[LDA] Al2GaP2As (I4mm): DOS near E_F (about ±0.2 eV) = 0.430 states/eV per atom
[mTASK] Be2AlGaSi2P6 (P1): calculated band gap = 2.33 eV